Calculated properties

Task: estimate the hybrid DFT (HSE06) result for orthorhombic SrPbNd4O8 (space group #38) ((010)-plane biaxial strain: +1.5%).
Answer: total magnetic moment per atom 0.9 μ_B/atom

Task: estimate the SevenNet-l3i5 (machine-learned potential) result for monoclinic Li2TaNbO6 (space group #5) ((100)-plane biaxial strain: -1%).
Answer: volume 12 Å³/atom

Q: What does HSE06@PBE give for rhombohedral La3YO6 (space group #148) (-3% (0001) biaxial strain, out-of-plane dimension fixed)?
A: The calculated Eg^dir is 5.729 eV.

Q: What does DFT-PBEsol give for rhombohedral Sc3Al2N5 (space group #166) ((0001)-plane biaxial strain: -1.5%)?
A: The out-of-plane strain normal to (0001) is 0.584 %.

Q: What does DFT-PBEsol give for orthorhombic SiGe (space group #44) ([100] axis strained uniaxially by -1.6%)?
A: The distance from Ge to its farthest first-shell neighbor is 2.424 Å and the ⟨ε⊥⟩ is 0.322 %.

Task: estimate the rev-vdW-DF2 result for AlMoGeN (space group P-6m2) (at 1.5 GPa).
Answer: N(E) within ~0.2 eV of EF 0.514 states/eV per atom

Q: What does DFT-PBE give for rhombohedral Ag2Cu3NiSn2 (space group #160) (at 4.5 gigapascals)?
A: The volume is 15 Å³/atom.

Task: estimate the DFT-PBEsol result for Ta2O5 (space group I4/mmm) (at 20 GPa).
Answer: a-axis lattice constant 5.299 Å, unit cell dimension c 7.983 Å, ρ 6.547 g cm⁻³, mean nearest-neighbour (NN) spacing 1.844 Å, shortest center-to-vertex distance in the Ta coordination polyhedron 1.791 Å and distance from Ta to its farthest first-shell neighbor 1.885 Å
Experimentally, Ta2O5 (rhombic) at ambient pressure has a density of 8.2 g/cm³.

Task: estimate the DFT-PBEsol result for monoclinic Zr6TiGeO16 (space group #5) (remark: doubtful: it includes the strain energy of another functional's geometry).
Answer: E_f -3.3 eV/atom

Task: estimate the DFT (r2SCAN) result for Nb3MoO8 (space group Cmmm) (-3% biaxial strain in the (100) plane, other dimensions held).
Answer: mean nearest-neighbour (NN) spacing 1.966 Å, shortest center-to-vertex distance in the Nb coordination polyhedron 1.936 Å and distance from Nb to its farthest first-shell neighbor 2.090 Å

Q: What does LAK give for corundum-type In2O3 (space group R-3c) (-2% biaxial strain in the (0001) plane)?
A: The calculated Eg is 2.0 eV.
Experimentally, unstrained In2O3 (corundum type, R-3c) has a band gap of 3.0 eV (approximate).

Task: estimate the WC result for orthorhombic LiLaVAs2 (space group #47) (spin-restricted).
Answer: N(E) within ~0.4 eV of EF 0.910 states/eV per atom

Task: estimate the DFT (r2SCAN) result for rhombohedral TaNb3C3 (space group #160) ((0001)-plane biaxial strain: +0.5%).
Answer: volume 13 Å³/atom

Task: estimate the DFT (LDA) result for tetragonal Mg3ZnO4 (space group #123).
Answer: lowest q = 0 optical phonon frequency ν_opt (minus sign if imaginary) 151.9 1/cm, average high-frequency dielectric constant 3.570, orientationally averaged refractive index in the long-wavelength limit 1.889 and ne − no -0.026

Task: estimate the PET-OMat-S (machine-learned potential) result for HfSi5N8 (space group R-3m).
Answer: Hill-averaged shear modulus GH 192.8 GPa, Hill Young's modulus EH 459.5 GPa, elastic stiffness coefficient c11 555.8 GPa, elastic stiffness coefficient c12 114.5 GPa, elastic stiffness coefficient c13 105.3 GPa and elastic stiffness coefficient c33 477.0 GPa

Q: What does DFT-PBEsol give for trigonal AgCu2Au (space group #156) ((10-10)-plane biaxial strain: -1.2%)?
A: The volume is 14 Å³/atom.